## KCrP2S7 (C2, no. 5)
r²SCAN results
magnitude of the Cr quadrupole coupling constant: 3.09 MHz
highest-frequency Cr NQR line: 1.54 MHz
V_zz(P): 3.18 ×10²¹ V/m²
P quadrupolar asymmetry parameter η_Q: 0.26

## Ag3TcBr2F6 (C2/m)
r²SCAN results
V_zz(Tc): -2.09 ×10²¹ V/m²
Tc quadrupolar asymmetry parameter η_Q: 0.23
magnitude of the Tc quadrupole coupling constant: 6.53 MHz
highest-frequency Tc NQR line: 1.08 MHz
V_zz(Br): 19.9 ×10²¹ V/m²
Br quadrupolar asymmetry parameter η_Q: 0.82